Computed values

[GGA-PBEsol] ZnGa2S4 (I-42m), (101) surface, 9.3 Å film: mean nearest-neighbor separation = 2.222 Å, film thickness (nucleus to nucleus) = 8.413 Å, separation of the closest pair of atoms = 2.143 Å
[GGA-PBEsol] InGaN2 (Cm), (010) surface, 6.7 Å film: mean nearest-neighbor separation = 1.945 Å, film thickness (nucleus to nucleus) = 5.400 Å, separation of the closest pair of atoms = 1.847 Å